Simulation summary

Sb on N's site in wurtzite AlN in P63mc (charge +2, spin 1, about Cs symmetry, nucleus: Al with 3 N at 1.85 to 1.86 Å and 1 Sb at 2.44 Å, 2.44 Å from the atom with the most spin) was studied in PBEsol on HSE06 geometries (remark: the isotropic part lacks core polarization), where its isotropic component of the aluminum-27 hyperfine interaction equals -4.39 MHz and its ²⁷Al dipolar hyperfine coupling b (A_∥ = a_iso + 2b) equals 1.78 MHz.